Computed values

* the reaction CH3C(C)CH2* → CH3C(C)CH* + H* on Ru(10-11): r2SCAN+rVV10//rev-vdW-DF2 (remark: not checked against measurements) energy of reaction with all species adsorbed separately -0.53 eV
* bare Mo(110), reaction [C4H9S]* + MoO2(acac)2 → acac* + [C4H9S]MoO2(acac) (MoO2(acac)2 = bis(acetylacetonato)dioxomolybdenum) at a full inhibitor layer of butanethiol (bound by BuSH → C4H9S* + ½ H2; 5.9 per nm²), less one molecule per cell,, 1.54 nm² cell: r2SCAN+rVV10 (remark: not checked against measurements; the separated products may be too high) ΔE_rxn (separated reactants → separated products) 1.37 eV